First-principles data

crystal & space group & case & method & remark & result \\
\hline
triclinic Ag$_9$LaZn$_3$ & No. 2 & - & DFT (LDA) & - & density of states within about 0.4 eV of the Fermi level 0.400 states/eV per atom \\
monoclinic LaSb$_6$Y$_5$ & No. 12 & - & PET-MAD-S 1.6 (machine-learned potential) & - & energy of formation -1.42 eV/atom \\
FeCo4Pt & P6/mmm & (10-10) surface, 10.4 Å film & DFT-r2SCAN & - & density of states within about 0.2 eV of the Fermi level 0.731 states/eV per atom; spin polarisation near the Fermi level -62.60 %; largest spin moment on one atom 3.100 μB \\
cubic MnRhSb(110) slab & No. 216 & slab thickness = 10.6 Å & DFT-PBEsol & - & work function 4.53 eV \\
rhombohedral AuMg$_4$PtRh$_2$ & No. 166 & - & DFT-PBEsol & - & bulk modulus 124 GPa \\
ordered InTe$_{0.5}$Se$_{0.5}$ & - & neutral Te$_{Se}$ defect in a sheet, 36-atom host supercell & DFT-PBEsol & doubtful & ionization energy 5.56 eV \\
hexagonal Hf$_2$P$_2$Pd(11$\bar{2}$0) slab & No. 194 & slab thickness = 7.8 Å & DFT-PBEsol & - & work function 4.35 eV \\
trigonal CaO$_2$Zn & No. 152 & - & DFT-PBEsol & without LO-TO splitting & top optical phonon 609 cm-1 \\
monoclinic Cr$_3$V$_4$ & No. 8 & - & r2SCAN+rVV10 & - & energy of formation 0.04 eV/atom \\
trigonal PtSc$_6$Te$_2$ & No. 157 & neutral V$_{Te}$ defect, 27-atom host supercell & DFT-r2SCAN & - & density of states within about 0.4 eV of the Fermi level 1.048 states/eV per atom \\
orthorhombic CuLuSe$_3$Sr & No. 63 & S$_{Se}$ defect (5-fold site), on 1 of 18 sublattice sites & DFT-HSE06 & - & theoretical widest gap near the Fermi level 1.994 eV; theoretical gap between filled and empty levels 1.994 eV \\
orthorhombic N$_4$YZr$_3$ & No. 65 & neutral V$_{N}$ defect (next to 1 Y and 5 Zr), 32-atom supercell, elemental reference states & DFT-HSE06 & doubtful: it includes the strain energy of another functional's geometry & defect formation energy 3.42 eV \\
Au7Ag5 & C2/m & (010) surface, 8.6 Å film & BEEF-vdW & doubtful: it includes the strain energy of another functional's geometry & surface energy 0.92 J/m2 \\
HfIn$_2$ & - & (001)-cut slab, thickness of about 13 Å, with substitution of the outermost In by Ga & DFT-PBEsol & - & density of states within about 0.2 eV of the Fermi level 0.430 states/eV per atom \\
tetragonal Cu$_2$ErSi$_2$ & No. 139 & - & DFT-HSE06 & - & net moment 0.50 μB/atom \\
Ba$_2$Cu$_2$O$_3$ & - & (100)-cut slab, approximately 13 Å thick, indexed in the ordered unit cell, with Ca on the outermost Ba sites & HISS & - & theoretical smallest direct gap 3.601 eV \\